crystal  symmetry  case  method  remark  result
AlB2P3  P3m1  (11-20) surface, 8.5 Å film  PET-OMAD-S+D3(BJ) (machine-learned potential)  -  surface formation energy 1.46 J m-2
NbW3S8  Pmm2  neutral W vacancy (site 2 of 3), 24-atom cell, from the pure elements  SevenNet-0 (machine-learned potential)  doubtful: it includes the strain energy of another functional's geometry  energy of formation 4.26 eV